Calculated properties

Calculations on Ta on Zr's site next to a vacancy of O in monoclinic ZrO2 (P21/c) (charge 0, spin 1/2, on the O site with 4 Zr at a mean 2.21 Å, about C1 symmetry, nucleus: Zr with 7 O at 2.04 to 2.27 Å, 3.58 Å from the atom with the most spin) with r2SCAN on HSE06 geometries (remark: not checked against measurements) yield a CQ(⁹¹Zr) of -21.9 MHz.
Calculations on a Sn-vacancy complex in diamond-cubic germanium (most favourable atomic arrangement for each defect charge) with DD-r2SCAN yield a relaxation volume in charge state -1 with the Fermi level at the valence band maximum of -14.9 Å^3, a relaxation volume in charge state -1 with the Fermi level at the conduction band minimum of -22.7 Å^3, a minimum dE_f/dε over defect orientations for biaxial tensile strain in the (001) plane, q = -1, EF at the VBM of 79 meV/%, an upper bound over defect orientations of the formation energy change per unit tensile biaxial strain in the (001) plane, charge -1, Fermi level at VBM of 111 meV/%, a strain derivative of the defect formation energy for uniaxial stress along [110] (tensile strain positive), charge state -1, EF at the VBM, minimum over defect orientations of -34 meV/% and a formation energy change per unit tensile strain under [110] uniaxial stress, highest value over orientations, q = -1, EF at the valence band maximum of 112 meV/%.